DFT results

When OSiO* on Si-terminated t-WSi₂(112) is calculated with r2SCAN+rVV10//rev-vdW-DF2 (remark: the same calculation in rev-vdW-DF2 missed its lab check; the surface itself rearranges), the formation energy referenced to gas-phase H₂O, SiH₄ and H₂ is -2.91 eV. We ran r2SCAN on r2SCAN+rVV10 geometries on a surface Mo atom (bonded to O and 10 Mo, and to N of the adsorbate; 1.2 Å below the adsorbate-free surface's top heavy atom) beside adsorbed atomic N on Mo(110), with half a layer of O in threefold hollows (2×1) (coverage 0.89 per nm²) and found that its Bader atomic charge q(Mo) in the electronic ground state is 0.64 e and its q_Bader(Mo) with the core hole (hole charge included) is 0.20 e. We ran transition-state theory on r2SCAN+rVV10 on tris(dimethylamino)silane adsorbed on a full inhibitor layer of (dimethylamino)trimethylsilane (bound by SiMe3(NMe2) + H* → SiC3H9* + C2H7N; 2.8 per nm²), less one molecule per cell, on amorphous SiO₂ with 4.1 OH/nm² (1.45 nm² cell) (remark: not checked against measurements; one patch of a glass that a learned potential made; the slab has a lower form; with estimated vibrations) and found that its Ea(molecular desorption, 250 °C) in the Arrhenius rate law is 0.59 eV, its log10(A_des / s⁻¹) for molecular desorption at 250 °C is 18.3, its log10(k_des/s⁻¹) for molecular desorption at 150 °C is 11.3 and its log10(k_des/s⁻¹) for molecular desorption at 250 °C is 12.7. We ran transition-state theory on r2SCAN+rVV10 on Mo(CO)6 adsorbed on a full inhibitor layer of butyl(dimethylamino)dimethylsilane (bound by SiMe2(nBu)(NMe2) + H* → SiC6H15* + C2H7N; 2.7 per nm²) on amorphous Al₂O₃ with 7.2 OH/nm² (1.11 nm² cell) (remark: not checked against measurements; one patch of a glass that a learned potential made; the slab has a lower form; with estimated vibrations) and found that its Ea(molecular desorption, 250 °C) in the Arrhenius rate law is 0.37 eV, its log10(A_des / s⁻¹) for molecular desorption at 250 °C is 16.4, its log10(k_des/s⁻¹) for molecular desorption at 150 °C is 12.0 and its log10(k_des/s⁻¹) for molecular desorption at 250 °C is 12.9. When the gas-phase reaction e + ScHCl₂ → ScHCl + Cl⁺ + 2e is calculated with ωB97M-V//ωB97X-D3(BJ) (remark: not checked against measurements), the Eth (thermochemical, 0 K) is 18.15 eV. When the protolytic elimination of HF from MoOF₄ + CH₃OH to form MoO(CH₃O)F₃ in the gas phase is calculated with PW6B95-D3(BJ)//ωB97X-D3(BJ) (remark: the same calculation in ωB97M-V missed its lab check on activation energies), the enthalpy of activation at 298 K (singlet pathway, from separated reactants) is 7.6 kJ/mol. We ran rev-vdW-DF2 on CH₂CCCHCHCHCO(ads) on Rh(211) and found that its net Bader charge of the adsorbate is -0.81 e, its ΔWF on adsorption, 1.07 nm² per adsorbate is -0.46 eV and its highest unscaled harmonic adsorbate frequency ω_max is 3066 cm-1. We ran r2SCAN+rVV10 on a free-standing (111) slab of polar orthorhombic (Pca21) Hf₀.₅Zr₀.₅O₂ with 8 cation layers (polar axis c, Hf and Zr in alternate planes, in-plane lattice relaxed, with areas as cut, bare) (remark: not checked against measurements; the k-mesh can miss a band edge) and found that its ionization energy (IE) of the surface toward which the polarization points is 3.98 eV, its VBM depth below the vacuum level of the negative polar face is 7.27 eV, its EA of the positively polarized surface is 2.48 eV, its electron affinity (negative polarization face) is 5.77 eV and its theoretical VBM–CBM gap (counting any surface states) is 1.5 eV.